Calculations on Pt3Ga2Ge in P21/m with r2SCAN meta-GGA yield a Fermi-level density of states of 0.25 per eV per atom.

Calculations on Cs₂HgGaI₃ in Immm with r2SCAN+rVV10 yield a Fermi-level density of states of 0.016 per eV per atom.

With r2SCAN meta-GGA, we obtain for CaZr₂Pt₂ in I4/mmm a Fermi-level density of states of 0.45 per eV per atom.

With r2SCAN meta-GGA, we obtain for PaNiBN in P4/nmm a Fermi-level density of states of 0.32 per eV per atom.